{"formula": "C₈H₁₆CuN₈Ni", "sg": "P1̄", "xc": "r2SCAN+rVV10", "average net Bader charge per Cu atom [e]": 1.09, "average net Bader charge per Ni atom [e]": 0.76, "average net Bader charge per C atom [e]": 0.58, "average net Bader charge per N atom [e]": -1.28, "average net Bader charge per H atom [e]": 0.24}
{"formula": "LiH", "sg": "Fm-3m", "xc": "DFT (r2SCAN)", "average net Bader charge per Li atom [e]": 0.87, "average net Bader charge per H atom [e]": -0.87}